With PBEsol, we obtain for wurtzite indium antimonide in P63mc, hexagonal (strained +1.5% in shear between [0001] and [1-100]) an energy relative to the unstrained cell of 0.382 meV/atom and a shear stress of 0.236 GPa.
With vdW-DF2, we obtain for K2NiF4-type Rb2MgF4 in I4/mmm an energy of formation of -3.51 eV/atom.
Calculations on RuAlCl6 (ruthenium aluminum chloride) in R-3m, rhombohedral (ε_[0001] = -1%, uniaxial) with rVV10 (remark: not the ground state) yield a net moment of 0.00 μB/atom.
Calculations on ordered In0.8Ga0.2Sb in R3m, rhombohedral with revTPSS yield a calculated band gap of 0.00 eV. Experimentally, In0.8Ga0.2Sb (alloy, F-43m) has a band gap of 0.23 eV (polycrystal, 300 K, electrical and optical).
Calculations on Cs2Rb2TlBr5 (cesium rubidium thallium bromide) in C2, monoclinic with PBEsol yield a transverse speed of sound in a polycrystal of 1.212 km/s and an elastic Debye temperature of 116.2 K.
Calculations on ZrSeS in P2/m, monoclinic with r2SCAN+D3(BJ) yield a lowest optical phonon at the zone centre (negative if imaginary) of 68.23 cm⁻¹.
Calculations on YAg2Zn2 intermetallic in I4/mmm, tetragonal with WC yield a volume of 18.7 Å³/atom.
With r²SCAN, we obtain for Nb2FeMn intermetallic in Fm-3m, cubic a lowest optical phonon at the zone centre (negative if imaginary) of 213.1 cm⁻¹.
Calculations on BaNiO2 (barium nickel oxide) in Cmcm, orthorhombic (strained +1.2% in shear between [001] and [010]) with PET-OMat-S (machine-learned potential) (remark: without LO-TO splitting) yield a top optical phonon of 540 cm-1.
Calculations on Cs2MgPbS4 (cesium magnesium lead sulfide) in I-42m, tetragonal with PBEsol+D3 (remark: doubtful) yield a mean electron mass of 1.17 m_e.
With r²SCAN, we obtain for ordered Sr0.5Ca1.5HgGe in P-4m2, tetragonal an energy of formation of -0.66 eV/atom.
Calculations on Ca2ZnNSb in P4/mmm, tetragonal with r²SCAN yield a density of states within about 0.2 eV of the Fermi level of 0.092 states/eV per atom.
Calculations on YScO2S in P4mm, tetragonal with PBEsol yield a mean electron mass of 0.80 m_e.
With r2SCAN+rVV10, we obtain for IrPt2Al3 in Cmmm a density of states within about 0.2 eV of the Fermi level of 0.323 states/eV per atom.
Calculations on MgHg2Cl6 (magnesium mercury chloride) in C2/m, monoclinic with TASK (remark: doubtful) yield a hole mass (harmonic mean over directions) of 2.250 m_e.
With rVV10, we obtain for TiAg2 intermetallic in Cmmm, orthorhombic a net moment of 0.47 μB/atom.
Calculations on Al8As5Sb3 in R3m with r²SCAN yield a lowest optical phonon at the zone centre (negative if imaginary) of 32.62 cm⁻¹, a mean lattice thermal conductivity at 300 K of 35.34 W/(m K), a lattice thermal conductivity across the c axis at 300 K of 42.50 W/(m K), a lattice thermal conductivity along the c axis at 300 K of 21.02 W/(m K) and a mean lattice thermal conductivity at 300 K with a single isotope of each element of 35.81 W/(m K).
With r²SCAN, we obtain for Ga2O3 (gallium oxide) in R3m, rhombohedral (-1% (0001) biaxial strain) a lattice constant a of 3.120 Å, a lattice constant c of 18.02 Å, a density of 6.148 g/cm³, a mean distance to the nearest neighbour of 1.936 Å, a shortest distance from O to its first shell of neighbours of 1.802 Å and a longest distance from O to its first shell of neighbours of 2.060 Å. As measured, unstrained Ga2O3 (α, corundum, R-3c) has a density of 6.4666 g/cm³.
Calculations on YRu2In2C (yttrium ruthenium indium carbide) in P4/mmm, tetragonal with r²SCAN yield a density of states within about 0.2 eV of the Fermi level of 0.502 states/eV per atom, a Drude plasma energy (mean over directions) of 3.620 eV, a Drude plasma energy (in the basal plane) of 3.235 eV, a Drude plasma energy (along c) of 4.288 eV, a resistivity times mean free path, ρλ (mean over directions) of 15.25 10⁻¹⁶ Ω m² and a resistivity times mean free path, ρλ (in the basal plane) of 18.70 10⁻¹⁶ Ω m².
With PBEsol, we obtain for As2Al2N3P in Pmm2, orthorhombic a density of states within about 0.2 eV of the Fermi level of 0.056 states/eV per atom.
Calculations on CrMnAl intermetallic in I4mm, tetragonal with HISS yield a bulk modulus of 210 GPa.
With LDA (VWN), we obtain for Hf2NbIn in Cmmm a density of states within about 0.4 eV of the Fermi level of 1.008 states/eV per atom.
With AM05, we obtain for NaLiAg2HfS4 in P-42m, tetragonal (remark: doubtful) a hole mass (harmonic mean over directions) of 0.904 m_e.
Calculations on CdPdAu6 in I4/mmm with PET-MAD-S 1.6 (machine-learned potential) yield a lowest optical phonon at the zone centre (negative if imaginary) of 52.33 cm⁻¹.